First-principles data

Within transition-state theory on optB88-vdW//r²SCAN+rVV10, tricarbonyl(trimethylenemethane)ruthenium adsorbed on a full inhibitor layer of acetic acid (bound by AcOH → C2H3O2* + ½ H2; 5.6 per nm²), less one molecule per cell, on clean TiN(100) (A = 1.78 nm², P = 10 Pa) (remark: not checked against measurements; with estimated vibrations) is found to have a log10 θeq of the intact molecule at 250 °C, neglecting reactions of -2.4.
Within transition-state theory on HSE06-D3(BJ)//r²SCAN+rVV10, MoO2Cl2 adsorbed on a full inhibitor layer of hexanethiol (bound by HexSH + OH* → C6H13S* + H2O; 4.5 per nm²) on amorphous Al2O3 surface with an OH density of 7.2 nm⁻² (A = 1.11 nm², P = 10 Pa) (remark: not checked against measurements; one patch of a glass that a learned potential made; the slab has a lower form; with estimated vibrations) is found to have a log10 θeq of the intact molecule at 400 °C, neglecting reactions of -8.7.
(cyclopentadienyl)tris(dimethylamido)hafnium adsorbed on a full inhibitor layer of iodoethane (bound by EtI → C2H5* + I*; 2.7 per nm²) on bare Cu(111) surface (A = 1.48 nm², P = 10 Pa) was studied in transition-state theory on r²SCAN+rVV10 (remark: not checked against measurements; with estimated vibrations), where its log10 θeq of the intact molecule at 250 °C, neglecting reactions equals -8.2.
Within transition-state theory on ωB97M-V//r²SCAN+rVV10, tetrakis(dimethylamido)hafnium adsorbed on a full inhibitor layer of 3-hexyne (bound by hexyne + H* → C6H11*; 2.5 per nm²) on amorphous HfO2 surface with an OH density of 6.7 nm⁻² (A = 1.19 nm², P = 10 Pa) (remark: not checked against measurements; one patch of a glass that a learned potential made; with estimated vibrations) is found to have a log10 θeq of the intact molecule at 250 °C, neglecting reactions of -7.8.
Within transition-state theory on rev-vdW-DF2//r²SCAN+rVV10, MoO2Cl2 adsorbed on a full inhibitor layer of acetic acid (bound by AcOH + OH* → C2H3O2* + H2O; 4.5 per nm²) on hydroxylated m-ZrO2(-111), bridging OH coverage 4.5 nm⁻² (A = 1.33 nm², P = 10 Pa) (remark: not checked against measurements; with estimated vibrations) is found to have a log10 θeq of the intact molecule at 400 °C, neglecting reactions of -4.9.
Within transition-state theory on optB88-vdW//r²SCAN+rVV10, pentakis(dimethylamido)tantalum adsorbed on bare Mo(110) surface (A = 1.12 nm², P = 10 Pa) (remark: not checked against measurements; the adsorbed molecule has a nearly broken bond) is found to have a log10 θeq of the intact molecule at 250 °C, neglecting reactions of 0.0.
Within transition-state theory on optB88-vdW//r²SCAN+rVV10, Mo(CO)6 adsorbed on Cu2O(100) with 5.6 bridging OH per nm² (a model of copper's native oxide) (1.43 nm² cell, gas at 10 Pa) (remark: not checked against measurements) is found to have a log10 θeq of the intact molecule at 250 °C, neglecting reactions of -8.1.
Within transition-state theory on ωB97M-V//r²SCAN+rVV10, dicarbonyl(methylcyclopentadienyl)(nitrosyl)molybdenum adsorbed on a full inhibitor layer of acetic acid (bound by AcOH + NH2* → C2H3O2* + NH3; 4.3 per nm²) on amorphous Si3N4 with 4.3 NH2 and 4.3 NH per nm² (1.16 nm² cell, gas at 10 Pa) (remark: not checked against measurements; one patch of a glass that a learned potential made; the slab has a lower form; with estimated vibrations) is found to have a log10 θeq of the intact molecule at 250 °C, neglecting reactions of -5.1.
Within transition-state theory on rev-vdW-DF2//r²SCAN+rVV10, MoO2Br2 adsorbed on bare Ru(0001) (1.01 nm² cell, gas at 10 Pa) (remark: this method missed its lab check on desorption; the adsorbed molecule has a nearly broken bond) is found to have a log10 θeq of the intact molecule at 250 °C, neglecting reactions of 0.0.
Aniline adsorbed on Mo native oxide, modeled as a-MoO3 with 4.1 OH/nm² (A = 1.46 nm², P = 10 Pa) was studied in transition-state theory on optB88-vdW//r²SCAN+rVV10 (remark: not checked against measurements; an electron probably moves on adsorption; one patch of a glass that a learned potential made; the adsorbed molecule is an ion), where its log10 θeq of the intact molecule at 250 °C, neglecting reactions equals -2.4.
Butanal adsorbed on bare W(110) surface (A = 1.13 nm², P = 10 Pa) was studied in transition-state theory on rev-vdW-DF2//r²SCAN+rVV10 (remark: this method missed its lab check on desorption), where its log10 θeq of the intact molecule at 250 °C, neglecting reactions equals 0.0.
(dimethylamino)trimethylsilane adsorbed on amorphous Si2N2O (1.7 NH2/nm², 3.4 OH/nm², 3.4 NH/nm²) (A = 1.18 nm², P = 10 Pa) was studied in transition-state theory on optB88-vdW//r²SCAN+rVV10 (remark: not checked against measurements; one patch of a glass that a learned potential made; the slab has a lower form), where its log10 θeq of the intact molecule at 250 °C, neglecting reactions equals -5.7.
Trimethylaluminium adsorbed on a full inhibitor layer of bis(dimethylamino)dimethylsilane (bound by SiMe2(NMe2)2 + H* → SiC4H12N* + C2H7N; 2.1 per nm²), less one molecule per cell, on amorphous SiO2 with 4.1 OH per nm² (1.45 nm² cell, gas at 10 Pa) was studied in transition-state theory on r²SCAN+rVV10 (remark: not checked against measurements; one patch of a glass that a learned potential made; the reference layer relaxed to a lower form; the slab has a lower form; with estimated vibrations), where its log10 θeq of the intact molecule at 250 °C, neglecting reactions equals -2.3.
Within transition-state theory on rev-vdW-DF2//r²SCAN+rVV10, MoO2Cl2 adsorbed on a full inhibitor layer of acetylacetone (enol) (bound by Hacac → C5H7O2* + ½ H2; 2.7 per nm²), less one molecule per cell, on bare Co(0001) surface (A = 1.47 nm², P = 10 Pa) (remark: not checked against measurements; with estimated vibrations) is found to have a log10 θeq of the intact molecule at 400 °C, neglecting reactions of 0.0.
H2 adsorbed on a full inhibitor layer of acetic acid (bound by AcOH + OH* → C2H3O2* + H2O; 4.1 per nm²) on amorphous TiO2 surface with an OH density of 4.1 nm⁻² (A = 1.46 nm², P = 10 Pa) was studied in transition-state theory on ωB97M-V//r²SCAN+rVV10 (remark: r2SCAN+rVV10 missed its lab check on layers' densities and losses; one patch of a glass that a learned potential made), where its log10 θeq of the intact molecule at 250 °C, neglecting reactions equals -7.7.
Within transition-state theory on rev-vdW-DF2//r²SCAN+rVV10, MoOCl4 adsorbed on OH-terminated disordered RuO2 layer on Ru(0001) at 3.8 OH/nm², modelling native ruthenium oxide (A = 1.57 nm², P = 10 Pa) (remark: not checked against measurements; includes a rearrangement of the surface; its electronic state is in doubt; one patch of a glass that a learned potential made; with estimated vibrations) is found to have a log10 θeq of the intact molecule at 250 °C, neglecting reactions of 0.0.